Calculated properties

Q: What does optB88-vdW//rev-vdW-DF2 give for the reaction CCHCH2O* + O* → CCHCHO* + OH* on Co(0001) (remark: not checked against measurements)?
A: The energy change of the surface reaction, each species adsorbed on its own is 0.07 eV.

Task: estimate the r2SCAN+rVV10//rev-vdW-DF2 result for cyclo[C(CF3)CHC(CF3)OSiHO] adsorbed on Ir(211) (remark: the same calculation in rev-vdW-DF2 missed its lab check).
Answer: formation energy with gas-phase HF, CH4, H2O, SiH4 and H2 molecules as reference 4.91 eV

Q: What does ωB97M-V//r2SCAN+rVV10 give for the ligand transfer F* + BCl3 → Cl* + BFCl2, which hands Cl to a top In atom (originally bonded to 6 F) on InF3 (01-12) (1.17 nm² cell) (remark: r2SCAN+rVV10 missed its lab check on barriers; a lower path may exist; the saddle may be that of another motion)?
A: The energy barrier from the adsorbed state is 0.12 eV, the ETS relative to the separated reactants is -0.38 eV, the Ea,rev (from an intermediate) is 0.87 eV and the overall barrier including desorption (largest rise from any state to a later one) is 0.31 eV.

Q: What does PBEsol on HSE06 geometries give for an aluminum-site vacancy neighboring nitrogen incorporated on the oxygen sublattice in alpha-Al2O3 [R-3c] (charge -1, spin 1/2, about C1 symmetry, nucleus: O with 3 Al at 1.76 to 1.83 Å, 2.76 Å from the atom with the most spin)?
A: The ¹⁷O A_iso is -3.08 MHz, the anisotropic ¹⁷O hyperfine coupling constant b (A∥ = a + 2b) is -3.22 MHz, the CQ(¹⁷O) is 2.78 MHz and the Voronoi spin population of the atom is 0.020 electrons.

Q: What does RPBE give for a single Cu adatom on Cu(111) with 25% of the surface-layer atoms replaced by Si (remark: not checked against measurements; the added element's arrangement is assumed)?
A: The adatom migration barrier for hopping in the most favorable direction is 0.244 eV.

Q: What does r2SCAN with HSE06 band edges give for manganese incorporated on the germanium sublattice in ordered Ge0.25Si0.75 [P-4m2] (an ordered alloy, in the growth that favours it most, with chemical potentials relative to the elements of -0.83 eV for Mn and 0 eV for Ge) (remark: not checked against measurements)?
A: The formation energy (charge +1, Fermi level at VBM) is 2.51 eV, the formation energy (charge 0, Fermi level at VBM) is 2.69 eV, the formation energy (charge -1, Fermi level at VBM) is 3.38 eV, the formation energy (charge -2, Fermi level at VBM) is 4.69 eV and the formation energy ΔEf with the Fermi level at the center of the bandgap is 2.69 eV.

Task: estimate the r2SCAN-D4//PBE0-D3(BJ) result for the gas-phase reaction ReO3Me + NH3 → ReO3(NH2) + CH4 (remark: not checked against measurements).
Answer: reaction enthalpy at 298 K -48.4 kJ/mol

Q: What does GGA-PBEsol give for Cl at the grain boundary of a Σ3 (112)[1-10] symmetric tilt bicrystal of fcc Rh (1.41 solute atoms per nm²) (remark: the same calculation in r2SCAN missed its lab check)?
A: The minimum segregation energy over all sites, relative to the most stable bulk Rh site (negative if bound) is -1.12 eV.